DFT results

Ru(0001) (bare) against a-Si3N4 terminated by NH2 at 4.3 per nm² and NH at 4.3 per nm², initial uptake of bis(2,4-dimethylpentadienyl)ruthenium with no inhibitor, under 10 Pa of precursor; transition-state theory on r²SCAN+rVV10 (no better than guessing on published processes) (remark: this method missed its lab check on sticking probabilities; first steps on ideal surfaces, not a film's selectivity; one patch of a glass that a learned potential made; the slab has a lower form; this approach missed its lab check on selectivity; uptake on Ru(0001) may be too high; uptake on Si3N4 may be too high); log10 of the relative uptake rate on Ru(0001) versus Si3N4 at 150 °C: 9.5; log10 of the relative uptake rate on Ru(0001) versus Si3N4 at 250 °C: 8.9; log10 of the relative uptake rate on Ru(0001) versus Si3N4 at 350 °C: 8.4